Simulation summary

At the r²SCAN ΔSCF on r²SCAN+rVV10 geometries level, an O atom (bonded to H and Si, and to Hf of the surface; donating an H bond to O) of intact adsorbed SiMe3(OH) on amorphous HfO2 with 6.7 OH per nm² (coverage 0.84 per nm²) (remark: its lab check passed, but had no case like this; one small patch, and a learned potential made the glass) shows an O 1s core-level binding energy (CLBE, from the surface's pre-adsorption vacuum level, aligned to one measured peak) of 536.89 eV, an oxygen 1s core-electron binding energy shift (ΔCEBE) from the same level in the substrate of 2.54 eV, an initial-state component of the O 1s binding energy shift with respect to the substrate line of 1.26 eV and a relaxation contribution to the O 1s chemical shift with respect to the substrate peak of 1.28 eV.
According to r²SCAN ΔSCF on r²SCAN+rVV10 geometries, an O atom (bonded to H and C) of intact adsorbed HCOOH on clean Pt(111) (coverage 0.94 per nm²) has an O 1s binding energy (referenced to the Fermi level, calibrated to one measured line) of 533.06 eV.